Simulation summary

## Al₃In [I4/mmm, #139], Pb_Al (site 2 of 2), site fraction 1/24
PET-MAD-S 1.6 (machine-learned potential) results
ΔE_sub: 0.8 eV

## Ga₃AlN₄ [Cm, #8], Fe_Ga (site 1 of 3), site fraction 1/12
PBEsol results
lattice constant a: 11.66 Å
length of lattice vector b: 3.166 Å
unit-cell parameter c: 5.480 Å
average of the 4 shortest interatomic distances from the doping site: 1.952 Å
ΔV/V (per-atom volumes): 0.104 %

## GeSb₂Se₂Te₂ [R3m, #160], two-dimensional structure, 1L nanosheet
rev-vdW-DF2 results
remark: doubtful
E_vac − E_VBM: 5.3 eV

## B₂NP [R3m, #160], (11-20) slab, slab thickness = 10.2 Å
PBEsol results
remark: doubtful: it includes the strain energy of another functional's geometry
specific surface energy: 0.6 J/m2

## rhombohedral lithium niobate [R3c, #161], (11-20) slab, slab thickness = 10.3 Å
PBEsol results
E_vac − E_VBM: 7.0 eV

## hafnium oxide (HfO₂), (001)-oriented film, ca. 8 Å thick, outermost oxygen exchanged for selenium
HSE06 results
theoretical direct band gap: 2.132 eV

## OsSe2 [Pnnm]
PW91 results
theoretical direct band gap: 0.762 eV

## WVS2Se2 [P3m1], neutral Se-on-W antisite, 24-atom cell, from the pure elements
PBE+D3(BJ) results
formation enthalpy: 5.4 eV

## w-indium nitride, C_N, doped at 1 in 18, biaxially strained by -1.5% in the (0001) plane
PBEsol results
lattice constant a: 3.478 Å
unit-cell parameter c: 5.821 Å
average of the 4 shortest interatomic distances from the doping site: 2.149 Å
ΔV/V (per-atom volumes): 0.468 %

## Li₄ZnCd₃As₄ [P-43m, #215], V_Li⁰ (4-fold site), 24-atom host supercell
PBE results
mean outward displacement of first-shell atoms from the defect site: 0.006 Å
greatest distance moved by any host atom: 0.077 Å

## Sn₂GeSiO₈ [Pmmm, #47]
r²SCAN results
conduction-band effective mass: 0.24 m₀

## TaTi₃Se₈ [P-3m1, #164], V_Se⁰ (site 2 of 4), 36-site supercell, all Δμ = 0 relative to the elemental phases
MACE-MPA-0 (machine-learned potential) results
remark: doubtful: it includes the strain energy of another functional's geometry
formation enthalpy: 1.8 eV

## nevskite (bismuth monoselenide), Sb_Bi (site 2 of 3), x_Sb = 16.7%
PBE+D3(BJ) results
theoretical HOMO-LUMO gap: 0.000 eV

## niobium disulfide (NbS₂) [P6₃mc, #186], two-dimensional structure, 1L nanosheet
PBE+D3(BJ) results
WF: 5.3 eV

## WIr3O8 [Immm], Bi substituting for Ir (site 1 of 2), 1 in 6
PBE results
lattice constant a: 6.467 Å
length of lattice vector b: 6.571 Å
unit-cell parameter c: 6.593 Å
average of the 6 shortest interatomic distances from the doping site: 2.239 Å
ΔV/V (per-atom volumes): 4.653 %

## Cs₄Sn₃PbI₁₂ [I4/m, #87]
HSE06+D3(BJ) results
remark: doubtful: it includes the strain energy of another functional's geometry
enthalpy of mixing ΔH_mix from the P4/mbm end members CsSnI₃ and CsPbI₃: -0.239 meV/atom

## NaLuO₂ [I4₁/amd, #141], (001) slab, slab thickness = 7.5 Å
PBE results
E_vac − E_VBM: 4.4 eV

## CsRbCl₂ [P-3m1, #164], (10-10) slab, slab thickness = 12.0 Å
PBE results
EA: 1.7 eV

## Si2CGe [P3m1], (11-20) surface, 8.7 Å film
PBE+D3(BJ) results
EA: 4.4 eV

## cubic hafnium(IV) nitride [I-43d, #220], Si_N, site fraction 1/16
PBE results
theoretical width of the largest electronic gap close to E_F: 0.347 eV
theoretical HOMO-LUMO gap: 0.000 eV
experimental value: undoped Hf3N4 (cubic Th3P4 type, I-43d): band gap = 1.8 eV (nearly direct; spectroscopy combined with theory, soft X-ray spectroscopy)

## Bi2Te3-type indium(III) telluride, (11-20) slab, slab thickness = 6.4 Å
PBE results
near-Fermi-level density of states (DOS, window half-width ≈ 0.2 eV): 0.351 states/eV per atom

## Cd₂SSe [P3m1, #156], S_Se⁰ (site 2 of 2), 32-atom host supercell
PBEsol results
mean outward displacement of first-shell atoms from the defect site: -0.081 Å
greatest distance moved by any host atom: 0.119 Å

## scheelite-type SrMoO4 [I41/a], (001) surface, 6.1 Å film
PBE results
mean NN distance: 1.904 Å
slab thickness between the outermost nuclei: 4.891 Å
min. internuclear distance: 1.760 Å

## GeSi₂C₂Sn [P3m1, #156]
PBE+D3(BJ) results
remark: doubtful: it includes the strain energy of another functional's geometry
ΔE_f: 0.4 eV atom⁻¹